Computed values

- amorphous Ga-Zn-O with Ga:Zn = 1:5, Zn atom (with a share of the trapped electrons; neighbours O at 2.02, 2.02 and 2.07 Å; nearest metal Ga at 2.44 Å; 1.59 Å from the defect) at an O vacancy (charge 0; the missing O was bonded to 1 Ga and 3 Zn; nearest metals Ga at 1.5 Å, Zn at 1.6 Å, Zn at 2.7 Å, Zn at 2.8 Å and Zn at 3.1 Å): r2SCAN meta-GGA (remark: such values missed their lab check; a learned potential made the glass) C_Q (e²qQ/h) of ⁶⁷Zn -17.2 MHz, asymmetry parameter of the nuclear quadrupole interaction 0.37